{"formula": "Si0.5Ge0.5(100)-(2×1), with one H on each dimer atom", "case": "etch step (*Si)2GeF2 + HF(g) → (*Si)GeF3 + *SiH (HF breaking the Ge-Si back bond; once the site has reacted with 1 HF), at a site where one Ge atom starts bonded to F at 1.74, F at 1.76, Si at 2.39, Si at 2.39 Å, 1.22 nm² cell", "xc": "transition-state theory on HSE06-D3(BJ)//r2SCAN+rVV10", "remark": "r2SCAN+rVV10 missed its lab check on barriers; one random arrangement of the alloy", "log10(rate/s⁻¹) per free site, from the gas at 1 Torr and 25 °C": -24.3, "log10(rate/s⁻¹) per free site, from the gas at 1 Torr and 250 °C": -12.6, "log10(rate/s⁻¹) per free site, from the gas at 1 Torr and 600 °C": -6.2, "log10 of the rate constant (s⁻¹) from the adsorbed state at 25 °C": -20.4, "log10 of the rate constant (s⁻¹) from the adsorbed state at 250 °C": -6.2, "log10 of the rate constant (s⁻¹) from the adsorbed state at 600 °C": 1.3}
{"formula": "Si(110)-Cl surface", "case": "reaction SiCl2(g) + Cl* → SiCl3* (insertion in a surface bond) at a surface Si atom, surface cell area 1.25 nm²", "xc": "transition-state theory on ωB97M-V//r2SCAN+rVV10", "remark": "not checked against measurements; includes the strain of a crowded layer", "log10(rate/s⁻¹) per free site from the gas at 1 Torr, 400 °C": -7.9, "log10(rate/s⁻¹) per free site from the gas at 1 Torr, 600 °C": -5.8, "log10(rate/s⁻¹) per free site from the gas at 1 Torr, 800 °C": -4.5, "log10(rate/s⁻¹) per free site from the gas at 1 Torr, 1000 °C": -3.5, "log10 of the rate constant in s⁻¹ from the adsorbed state at 400 °C": 0.2, "log10 of the rate constant in s⁻¹ from the adsorbed state at 600 °C": 2.7}
{"formula": "low-cristobalite SiO2(101) with 4.9 F per nm²", "case": "etch step (*O)2SiF2 + H(g) → (*O)SiHF2 + *O• (H• breaking the Si-O back bond, from the Si side; once the site has reacted with 1 HF), surface unit cell of 1.63 nm²", "xc": "transition-state theory on HSE06-D3(BJ)//r2SCAN+rVV10 with a ωB97M-V cluster correction", "remark": "r2SCAN+rVV10 missed its lab check on barriers; semilocal DFT tends to lower or remove radicals' barriers", "log10(rate/s⁻¹) per free site, from the gas at 1 Torr and 25 °C": -41.9, "log10(rate/s⁻¹) per free site, from the gas at 1 Torr and 250 °C": -21.7, "log10(rate/s⁻¹) per free site, from the gas at 1 Torr and 600 °C": -11.1}
{"formula": "H-precovered Si(001)-(2×1), reaction site excepted, with one Ga atom as the nearest non-bonded top-layer neighbour of like type", "case": "reaction SiH2Cl2(g) → SiH2Cl* + Cl* (dissociative adsorption) at the two atoms of one dimer (bare Si and bare Si), Ga site unoccupied by H, 2.36 nm² periodic cell", "xc": "transition-state theory on RPBE//r2SCAN+rVV10", "remark": "r2SCAN+rVV10 missed its lab check on barriers", "log10(rate/s⁻¹) per free site from the gas at 1 Torr, 400 °C": -0.9, "log10(rate/s⁻¹) per free site from the gas at 1 Torr, 600 °C": -0.4, "log10(rate/s⁻¹) per free site from the gas at 1 Torr, 800 °C": 0.0, "log10(rate/s⁻¹) per free site from the gas at 1 Torr, 1000 °C": 0.3}
{"formula": "otherwise H-passivated Ge(110) surface", "case": "reaction SiH2Cl2(g) → SiH2Cl* + Cl* (dissociative adsorption) at two bonded surface atoms (bare Ge and bare Ge), surface cell area 1.36 nm²", "xc": "transition-state theory on rev-vdW-DF2//r2SCAN+rVV10", "remark": "r2SCAN+rVV10 missed its lab check on barriers", "log10(rate/s⁻¹) per free site from the gas at 1 Torr, 300 °C": -1.7, "log10(rate/s⁻¹) per free site from the gas at 1 Torr, 400 °C": -1.3, "log10(rate/s⁻¹) per free site from the gas at 1 Torr, 500 °C": -1.0, "log10 of the rate constant in s⁻¹ from the adsorbed state at 300 °C": 6.8, "log10 of the rate constant in s⁻¹ from the adsorbed state at 400 °C": 7.5, "log10 of the rate constant in s⁻¹ from the adsorbed state at 500 °C": 8.0}
{"formula": "pristine anatase TiO2(101)", "case": "etch step Cl2(g) → Cl (on 1 O) + Cl (on 1 Ti) (Cl2 breaking its Cl-Cl bond), surface unit cell of 1.16 nm²", "xc": "transition-state theory on r2SCAN+rVV10", "remark": "not checked against measurements", "log10(rate/s⁻¹) per free site, from the gas at 1 Torr and 25 °C": -3.7, "log10(rate/s⁻¹) per free site, from the gas at 1 Torr and 250 °C": -1.1, "log10(rate/s⁻¹) per free site, from the gas at 1 Torr and 600 °C": 0.4, "log10 of the rate constant (s⁻¹) from the adsorbed state at 25 °C": -0.9, "log10 of the rate constant (s⁻¹) from the adsorbed state at 250 °C": 4.6, "log10 of the rate constant (s⁻¹) from the adsorbed state at 600 °C": 7.5}
{"formula": "amorphous Si3N4 with 4.3 NH2 and 4.3 NH per nm²", "case": "etch step (*N)3SiF + H2O(g) → (*N)2SiF(OH) + *NH (H2O breaking the Si-N back bond), Si site with initial d(Si–F) = 1.59 Å and d(Si–N) = 1.73, 1.76, 1.78 Å, 1.16 nm² supercell", "xc": "transition-state theory on ωB97M-V//r2SCAN+rVV10", "remark": "r2SCAN+rVV10 missed its lab check on barriers; its edge-sharing tetrahedra may be unusually reactive; one patch of a glass that a learned potential made; one site of one small amorphous model; the surface is metastable, as it has a lower form", "log10(rate/s⁻¹) per free site, from the gas at 1 Torr and 25 °C": -7.3, "log10(rate/s⁻¹) per free site, from the gas at 1 Torr and 250 °C": -3.6, "log10(rate/s⁻¹) per free site, from the gas at 1 Torr and 600 °C": -1.5, "log10 of the rate constant (s⁻¹) from the adsorbed state at 25 °C": -6.2, "log10 of the rate constant (s⁻¹) from the adsorbed state at 250 °C": 1.4, "log10 of the rate constant (s⁻¹) from the adsorbed state at 600 °C": 5.3}
{"formula": "fluorinated bixbyite In2O3(111), with 3.4 F per nm²", "case": "ligand transfer F* + SiHCl(CH3)2 → H* + SiFCl(CH3)2, which hands H to a top In atom (originally bonded to 3 O and 3 F), 1.78 nm² cell", "xc": "transition-state theory on r2SCAN+rVV10", "remark": "this method missed its lab check on barriers", "log10(rate/s⁻¹) per free site, from the gas at 1 Torr and 150 °C": -5.0, "log10(rate/s⁻¹) per free site, from the gas at 1 Torr and 250 °C": -4.0, "log10(rate/s⁻¹) per free site, from the gas at 1 Torr and 350 °C": -3.2, "log10 of the rate constant (s⁻¹) from the adsorbed state at 150 °C": 1.6, "log10 of the rate constant (s⁻¹) from the adsorbed state at 250 °C": 3.7, "log10 of the rate constant (s⁻¹) from the adsorbed state at 350 °C": 5.1}
{"formula": "a-Al2O3 surface at a coverage of 7.2 F nm⁻²", "case": "etch step *AlF2 + HCl(g) → *AlF2-Cl + H (on 1 O) (HCl splitting its H-Cl bond), Al site, starting bond distances to F/F/O/O = 1.65/1.72/1.79/1.82 Å, 1.11 nm² cell", "xc": "transition-state theory on r2SCAN+rVV10", "remark": "not checked against measurements; one patch of a glass that a learned potential made; one site of one small amorphous model; the surface is metastable, as it has a lower form", "log10(r/s⁻¹) for barrier crossing per vacant site from the gas at 1 Torr and 250 °C": 0.7, "log10(r/s⁻¹) for barrier crossing per vacant site from the gas at 1 Torr and 600 °C": 1.4, "log10 of the rate constant in s⁻¹ for reaction from the adsorbed state at 25 °C": -1.5, "log10 of the rate constant in s⁻¹ for reaction from the adsorbed state at 250 °C": 4.5, "log10 of the rate constant in s⁻¹ for reaction from the adsorbed state at 600 °C": 7.7}
{"formula": "H-covered diamond(001)-2×1", "case": "reaction CH3(g) + H* → CH4(g) (abstraction by a radical) at a surface C atom, surface cell area 1.01 nm²", "xc": "transition-state theory on r2SCAN+rVV10", "remark": "this method missed its lab check on barriers", "log10(rate/s⁻¹) per free site from the gas at 1 Torr, 700 °C": 2.1, "log10(rate/s⁻¹) per free site from the gas at 1 Torr, 900 °C": 2.5, "log10(rate/s⁻¹) per free site from the gas at 1 Torr, 1100 °C": 2.8}